First-principles data

compound  symmetry  case  method  remark  ρ_ph(300 K) in the ab plane [μΩ-cm]  phonon-limited electrical resistivity ρ_c at room temperature [μΩ-cm]  electron-phonon interaction constant lambda  electronic MFP λ_e (T = 300 K) [nm]
C1 Hf1 N1 V1  #187  using the HfNbCN cell parameters  PBEsol  doubtful  51.96  65.87  0.214  8.159
Mg1 Pd5 Se1  #123  using the MgPd₅Te cell parameters  r²SCAN  -  40.35  24.11  0.304  8.728
CaAgGa2Ge  I4mm  -  r²SCAN  -  13.79  89.77  0.363  12.28
Ag1 Al1 Pd1 Zr1  #119  using the ZrRhPdAl cell parameters  PBEsol  -  30.94  58.04  0.328  6.523
Cu2 Ge1 Sb2 Si1 Zr2  #115  using the Zr₂Cu₂GeSiAs₂ cell parameters  r²SCAN  -  15.79  44.79  0.200  15.90
Ni2 Ru1 W1  #139  -  r²SCAN  -  41.64  33.09  0.581  3.206
Ga1 Mo2 Ta1  #123  -  r²SCAN  -  38.50  15.22  0.420  5.274
As3 Mo1 Ta1 W1  #146  using the TaWMoP₃ cell parameters  PBEsol  -  17.70  8.623  0.266  8.931
TaW3Mo3Al  R3  on the lattice of TaNb3Mo3Al  PBEsol  -  57.23  57.23  0.925  2.129
Ta1 Ti3  #139  -  r²SCAN  -  50.61  41.57  1.185  1.541
Ga2 Pd1 Y1 Zn1  #119  -  r²SCAN  -  23.31  19.39  0.576  5.593
Au1 Cu1 Pd1  #107  -  r²SCAN  -  2.180  2.189  0.095  50.94
Ge1 Ni2 Sr1  #194  -  r²SCAN  -  7.931  118.9  0.302  9.717
Ag1 Ir3 Sr2  #166  -  PBEsol  doubtful  108.7  417.4  1.440  1.391
Zr4RhGa  I422  -  r²SCAN  -  136.0  38.23  0.604  2.489
Cu2 Nb1 Ru1  #123  -  r²SCAN  doubtful  20.65  43.76  0.537  4.087